| Formula | Space group | Case | Functional | Remark | Resonance frequency for phonon scattering [THz] |
|---|---|---|---|---|---|
| α-Al2O3 | R-3c | Sb on Al's site, charge +2 | HSE06 (partly with r²SCAN force constants) + T-matrix | not checked against measurements; the defect's scattering is probably a little low; a weak resonance can come from the cell's size | 4.8 |